First-principles data

Li-B codoped zincblende ZnO with 8.33% and 8.33% of the cations replaced, respectively (fully relaxed, single Zn₄₀Li₄B₄O₄₈ SQS) was studied in r2SCAN+rVV10, where its mean Bader net atomic charge on zinc equals 1.28 e, its mean Bader net atomic charge on boron equals 2.42 e, its mean Bader net atomic charge on lithium equals 0.89 e and its mean Bader net atomic charge on oxygen equals -1.34 e. An O atom (in C8H18HfO2; bonded to C and Hf, and to Hf of the surface) of the adsorbed product of the step O-H* + O-Hf(OtBu)3* → (O)2Hf(OtBu)2* + tBuOH (earlier: Hf(OtBu)4 binds at O-H and loses OtBu as tBuOH) on OH-terminated m-HfO₂(1̄11) (terminal OH: 2.3 nm⁻², bridging OH: 2.3 nm⁻²) (adsorption density 0.76 nm⁻²) was studied in PBEsol ΔSCF on r2SCAN+rVV10 geometries (remark: its lab check passed, but had no case like this; the product may have lower forms), where its O 1s binding energy (referenced to the vacuum level of the adsorbate-free surface, calibrated to one measured line) equals 536.05 eV and its O 1s core-level shift with respect to the substrate line equals 0.70 eV. Within r2SCAN-D4//rev-vdW-DF2, solid Fe(tBu-amd)2 (molecular crystal, space group Aea2, 2 formula units per primitive cell) (remark: the same calculation in rev-vdW-DF2 missed its lab check on differences between like compounds; melting and decomposition are ignored; this method overstates metal-organics' vapor pressures, on average over tenfold; a very soft mode may overstate the entropy and pressure) is found to have a log10 of the vapor pressure in Pa at 25 °C of -0.1. A surface N atom (bonded to 3 Ga, and to Sn of the adsorbate; 0.1 Å above the adsorbate-free surface's top heavy atom) beside intact adsorbed Sn(NMe2)4 on clean GaN(101̄0) surface (adsorption density 1.01 nm⁻²) was studied in r2SCAN+rVV10, where its shortest N–Ga bond length equals 1.95 angstrom, its length of the longest nitrogen–gallium bond equals 1.96 angstrom and its substrate–adsorbate bond distance d(N–Sn) equals 2.12 angstrom. An O atom (bonded to 3 Ga; 2.82 Å from the defect) at an O vacancy (charge 0; the missing O was bonded to 3 Ga; nearest metals Ga at 1.4 Å, Ga at 1.8 Å, Ga at 2.2 Å, Ga at 2.8 Å and Ga at 3.0 Å) in amorphous Ga₂O₃ was studied in r²SCAN (remark: not checked against measurements; a learned potential made the glass; with the core hole its sign may differ), where its initial-state O 1s core-level binding energy shift relative to the O average in the defect-free film equals -0.39 eV and its O 1s BE shift (initial state only, same atom, defective minus pristine) equals 0.02 eV. Within HSE06//r2SCAN+rVV10, the removal of one surface atom as Si(g) on O/4H-SiC(112̄0) at 0.9 O per nm², starting from the bare surface (surface area of 1.07 nm² per cell) (remark: not checked against measurements; a rebuilt layer, which a real surface needn't reach; an upper bound; this coverage is unstable against its neighbours, or a lower structure was missed) is found to have an E_removal (easiest site found, any ligands from the surface) of 7.34 eV. Within HSE06, interstitial N in monoclinic ZrO2 (space group P21/c) (net spin 1 μB at charge +4 and 0 μB at charge +3, in a metastable form at charge +3) (remark: one charge is never the lowest (negative U); such energies were too low in their lab check) is found to have an E_em^vert (e⁻ capture, initial q = +4) of 2.58 eV. The reaction Ti-O + H2 → Ti-H + H-O of one molecule with one Ti-O bond in amorphous SrTiO3 (at one 1.98 Å bond picked for a low transition state, with the attacked Ti bonded to 5 O, and the leaving O to 3 Ti and 1 Sr at angles of 96°, 107° and 156° to the bond) was studied in transition-state theory on r2SCAN+rVV10 (remark: not checked against measurements; a learned potential made the glass; other bonds change too; may be several orders of magnitude too high; the search is unsure in glasses with a metal; reducing the cations instead may be far more favourable; the attacked bond doesn't fully break; no tunnelling or back reaction), where its log10 of the reaction rate per bond in s⁻¹ at 25 °C, in equilibrium with the gas at 1 bar equals -6.6. Mo on N's site in free-standing monolayer h-BN was studied in r2SCAN+rVV10 (remark: the conduction band edge is a weakly bound state; such values missed their lab check), where its (0/+) CTL below the CBM equals 4.85 eV and its (-/0) CTL below the CBM equals 1.35 eV. Within HSE06 on r2SCAN geometries, an O atom (bonded to 4 Zn; to 5 Zn without the defect; 1.77 Å from the defect) at interstitial H (charge +1; as a hydroxyl; nearest metals Zn at 2.5 Å, Zn at 2.5 Å, Zn at 2.6 Å, Zn at 2.8 Å and Zn at 2.9 Å) in amorphous Ga-Zn mixed oxide with a molar Ga-to-Zn ratio of 1:5 (remark: such values missed their lab check; a learned potential made the glass; includes a lasting rearrangement of the glass; the sign means little, as η is near 1) is found to have a ¹⁷O quadrupolar coupling constant C_Q of 3.71 MHz. the reaction Hf(NH3)F2* → Hf(NH3)F* + F* on Hf/N-terminated HfN(100) was studied in RPBE//rev-vdW-DF2, where its activation energy from the adsorbed reactant equals 1.35 eV. Within HSE06, a substitutional S impurity at the O site in zincite (zinc monoxide) (net spin moment: 0 μB for charge +2, 1 μB for charge +1) (remark: one charge is never the lowest (negative U)) is found to have a generalised configuration coordinate offset ΔQ between the +2 and +1 charge states of 9.93 amu^½ Å and a peak atomic displacement for the +2/+1 charge-state pair of 1.14 angstrom. The reaction Ca* + 2 F* + CH3OH(g) → Ca vacancy + CaF(OCH3)(g) + HF(g) at a top Ca atom (originally bonded to 7 F) on CaF₂(111) (surface area of 1.52 nm² per cell) was studied in ωB97M-V//r2SCAN+rVV10 (remark: r2SCAN+rVV10 missed its lab check on which materials etch), where its total reaction energy per atom removed equals 7.31 eV. an excess sulfur atom in a-Ti₃₇Al₂₇C₃₆ (in one cell, at the most stable site, with nearby atoms Al 2.29, Ti 2.32, Ti 2.42, Ti 2.48, Ti 2.52, Ti 2.84 Å away) was studied in r²SCAN (remark: a most stable site has a host atom moved to another place, and a lower one may have been missed; a learned potential made the glass), where its lowest of the three local vibrational mode (LVM) frequencies of S in the frozen host equals 223 cm⁻¹, its rigid-host ν_vib(S) for the middle of the three modes equals 314 cm⁻¹ and its frequency of the highest of three localized S vibrations with the host held fixed equals 382 cm⁻¹. Within PBEsol ΔSCF on r2SCAN+rVV10 geometries, a C atom (bonded to 3 H and C; one of 3 alike) of intact adsorbed AlEt3 on F-terminated Si(100)-(2×1) (one F per dimer atom) (adsorption density 0.85 nm⁻²) (remark: its lab check passed, but had no case like this; at best metastable, as a reacted form is lower) is found to have a C 1s binding energy (referenced to the vacuum level of the adsorbate-free surface, calibrated to one measured line) of 289.39 eV. an O vacancy with added F near the interface of amorphous ZrO2 on amorphous Al2O3 (5.2 Å into the amorphous Al2O3 from interface 1) was studied in r²SCAN (remark: one site in one model; a nearby site is lower; a lower state of another sort isn't counted; not checked against measurements), where its F binding energy relative to interstitial F 5.5 Å into a-Al₂O₃, positive if bound, E_F at midgap of a-ZrO₂ equals 3.66 eV and its energy to release F to an interstitial site 5.5 Å into amorphous Al₂O₃, Fermi level at the CBM of amorphous ZrO₂ equals -0.34 eV. An F atom (in F5Mo; bonded to Mo; one of 2 alike) of reacted MoF6 (split into F5MoO (with O from the slab, on La) and F (on La)) on bare hexagonal La2O3(0001) (coverage 0.83 per nm²) was studied in r2SCAN on r2SCAN+rVV10 geometries (remark: other products may be lower), where its net Bader charge of the fluorine atom in the ground state equals -0.56 e. Within PBEsol ΔSCF on r2SCAN geometries, C on O's site next to Hf on Al's site in α-Al2O3 (space group R-3c) (charge -1, atom: C with 3 Al at 1.85 to 1.94 Å and 1 Hf at 1.97 Å, part of the defect) (remark: such values missed their lab check; less sure, as charge may have moved towards the hole) is found to have a C 1s XPS chemical shift vs. C on the Al site (q = +1) of -12.11 eV. The ligand transfer F* + SOCl2 → Cl* + SOFCl, which hands Cl to a top Si atom (originally bonded to 3 N and 1 F) on β-Si₃N₄(0001) (θ_F = 6.0 nm⁻², θ_NH = 6.0 nm⁻²) (surface area of 1.50 nm² per cell) was studied in transition-state theory on ωB97M-V//r2SCAN+rVV10 (remark: r2SCAN+rVV10 missed its lab check on barriers; a lower path may exist), where its log10 of the rate per empty site in s⁻¹ for gas-phase reactant at 1 Torr crossing the barrier at 150 °C equals -28.2, its log10 of the rate per empty site in s⁻¹ for gas-phase reactant at 1 Torr crossing the barrier at 250 °C equals -22.7, its log10 of the rate per empty site in s⁻¹ for gas-phase reactant at 1 Torr crossing the barrier at 350 °C equals -18.9, its log10 of the unimolecular rate constant in s⁻¹ at 150 °C, adsorbed state to transition state equals -22.0, its log10 of the unimolecular rate constant in s⁻¹ at 250 °C, adsorbed state to transition state equals -15.5 and its log10 of the unimolecular rate constant in s⁻¹ at 350 °C, adsorbed state to transition state equals -11.1. a single Co adatom on Ir(110) was studied in PBEsol (remark: the same calculation in r2SCAN+rVV10 missed its lab check on barriers), where its surface migration energy by the hopping mechanism, easiest direction equals 0.670 eV, its adatom migration barrier for hopping in the second most favorable direction equals 1.399 eV and its exchange diffusion barrier with a surface atom equals 1.232 eV. Within optB88-vdW//rev-vdW-DF2, the reaction Rh(acac)(cod)* → Rh(cod)* + acac* on Rh(211) precovered with 7.3 CO per nm² (1.78 nm² cell, acac: acetylacetonate, cod: 1,5-cyclooctadiene) (remark: the same calculation in rev-vdW-DF2 missed its lab check on clean surfaces' barriers; no saddle, and the path may rise further) is found to have a maximum energy along the proposed reaction path, relative to the adsorbed reactant of 0.58 eV and an apparent barrier along the proposed path, referenced to the gas-phase reactant of -1.64 eV. Within ωB97M-V/SMD//B3LYP-D4, the first transition state in the aqueous cleavage of the Si-O bond of Si(OSiH3)3-OH (a cluster model of SiO2) by OH⁻ with N(CH3)4⁺ (3 further explicit waters, etchant at 1 mol/L, its parts already together, associative path; at this point: Si-O forms and H transfer) is found to have a Wiberg bond order (WBO) of the silicon–oxygen bond to the leaving group of 0.75, an intrinsic atomic orbital partial charge on the central silicon atom of 1.88 e, a net atomic charge of the leaving O from IAO population analysis of -0.91 e and a Wiberg index for the partially formed Si-O bond of 0.20. Within r²SCAN, one impact of a neutral 50 eV Ar atom on clean MgO(100) (incident along the normal, aimed at a point 0.1 Å from the middle of the widest gap between the top atoms, on a line that passes 1.40 Å from O at the top and 1.45 Å from Mg at the top, slab at 0 K, at the moment of the greatest force on the projectile) (remark: not checked against measurements; one trajectory, not a mean) is found to have a potential energy with respect to the substrate at rest and the projectile at infinite separation of 18.96 eV. an adlayer of Cp on Si/Ti-terminated Ti5Si3(0001) (1.44 nm² cell) was studied in r2SCAN+rVV10//rev-vdW-DF2 (remark: not checked against measurements; run without spin, with rev-vdW-DF2's change with spin added), where its average formation energy per adsorbate at a coverage of 2.1 nm⁻², relative to gas-phase CH₄ and H₂ equals 4.59 eV, its average formation energy per adsorbate at a coverage of 3.5 nm⁻², relative to gas-phase CH₄ and H₂ equals 5.53 eV and its average formation energy per adsorbate at a coverage of 4.2 nm⁻², relative to gas-phase CH₄ and H₂ equals 5.78 eV. Within HSE06+D3(BJ), an O vacancy near the interface of amorphous Al₂O₃ on monolayer WSe₂ (2.5 Å from interface 2 in a-Al₂O₃, coordinated by 3 Al) (remark: one site in one model) is found to have a net magnetic moment (spin only) in charge state +2 of 0.00 μ_B and a d(Al–Al), shortest across the vacancy in the +2 charge state of 2.69 angstrom. SiHCl₃ on NbSi₂(101̄2) with Si termination and an F precoverage of 16.3 per nm² (in-plane cell area 1.53 nm²) was studied in rev-vdW-DF2 (remark: the surface itself rearranges; the layer has a lower arrangement that the search missed; may include a further rebuilding of the surface), where its adsorbate net charge from Bader charge analysis equals 0.03 e, its adsorption-induced work function shift Δφ equals -0.17 eV and its wavenumber of the stiffest harmonic adsorbate mode equals 2235 cm⁻¹. a single Hf adatom on uncoated TiC(100) was studied in RPBE (remark: the same calculation in r2SCAN+rVV10 missed its lab check on barriers), where its surface migration energy by the hopping mechanism, easiest direction equals 0.608 eV. Within r2SCAN ΔSCF on r2SCAN+rVV10 geometries, a surface Co atom (bonded to 9 Co, and to Cl and Mo of the adsorbate; 0.1 Å above the adsorbate-free surface's top heavy atom; one of 2 alike) beside intact adsorbed MoOCl4 on clean Co(0001) (adsorption density 1.19 nm⁻²) (remark: its lab check passed, but had no case like this; its calibration, in a metal, may not carry over; at best metastable, as a reacted form is lower; about the mean of a spin-split line) is found to have a Co 2p3/2 core-level binding energy (CLBE, Fermi-level reference, aligned to one measured peak) of 778.20 eV. The reaction AsH3(g) + CH3* → AsH2* + CH4(g) (exchange with a surface group; the molecule's H atom bonds to the surface group's C atom, and the rest of the molecule stays on the surface) at a surface Ga atom on otherwise clean GaSb(110) surface (H* on an Sb next to the site, 1.58 nm² cell) was studied in transition-state theory on RPBE//r2SCAN+rVV10 (remark: not checked against measurements), where its base-10 logarithm of the per-site rate (s⁻¹, per free site) of barrier crossing from the gas at 1 Torr and 400 °C equals -7.1, its base-10 logarithm of the per-site rate (s⁻¹, per free site) of barrier crossing from the gas at 1 Torr and 550 °C equals -5.4 and its base-10 logarithm of the per-site rate (s⁻¹, per free site) of barrier crossing from the gas at 1 Torr and 700 °C equals -4.3. A surface O atom (bonded to Si, and to Si of the adsorbate; level with the adsorbate-free surface's top heavy atom) beside the adsorbed product of the step O-H* + Si2Cl6 → O-Si(SiCl3)Cl2* + HCl (SiCl3 = trichlorosilyl) on Si0.5Ge0.5(100), with OH on each dimer's Si and H on its Ge, on alternate sides of the row (coverage 0.82 per nm²) was studied in PBEsol ΔSCF on r2SCAN+rVV10 geometries (remark: its lab check passed, but had no case like this; one random arrangement of the alloy; the product may have lower forms), where its O 1s binding energy (referenced to the vacuum level of the adsorbate-free surface, calibrated to one measured line) equals 536.44 eV. Within r2SCAN on HSE06 geometries, a H–vacancy defect pair (Hᵢ–V(Ga)) in cubic gallium monophosphide (charge 0, spin 1, about C3v symmetry, nucleus: P with 3 Ga at 2.34 to 2.36 Å, with the most spin, mean of 3 alike) is found to have a ∫(ρ↑ − ρ↓) dV over the atom's Voronoi cell of 0.405 electrons. The recoil ejection of GaF from the surface of rearranged form of amorphous InGaZnO4 with OH, then modified (OH replaced by F: 6.9 per nm²) (kick along the outward normal to the group GaF as a whole with ligands that it shared with its neighbours, which has 3 Ga-O, 1 Ga-F and 1 F-In bonds to the surface and whose Ga lies 1.70 Å below the highest atom, 1.16 nm² cell at 0 K, one trajectory after a recoil of 14.17 eV) was studied in r2SCAN molecular dynamics (remark: a learned potential made the glass), where its potential energy change at 96.14 fs equals 9.93 eV, its potential energy change at 120.14 fs equals 10.41 eV, its potential energy change at 146.6 fs equals 9.87 eV, its potential energy change at 180.91 fs equals 10.34 eV, its potential energy change at 218.61 fs equals 10.99 eV and its potential energy change at 260.04 fs equals 10.13 eV.